First-principles data

UNiKS3 (Cmcm) by HSE -> theoretical minimum vertical gap between the valence and conduction bands 1.75 eV
SnAcCaN3 (Pmmn) by r2SCAN + SOC -> valence-band spin splitting 0.00 meV, valence-band linear Rashba/Dresselhaus spin-splitting coefficient 0.00 eV Å, conduction band spin-splitting energy 0.00 meV, conduction band spin splitting parameter αc 0.00 eV Å
ZnHf2N (Cmcm) by r²SCAN -> G-modulus 107 GPa, Young's modulus E 265 GPa, Poisson's ratio σ 0.23, D_calc 12.1 g/cc, incompressibility K 163 GPa, universal elastic anisotropy (AU) 0.18
GaCuPtIr (F-43m) by r²SCAN -> Ir–Cu nearest-neighbor distance 2.60 angstrom, Ir–Ga nearest-neighbor distance 2.60 angstrom, Pt–Cu nearest-neighbor distance 2.60 angstrom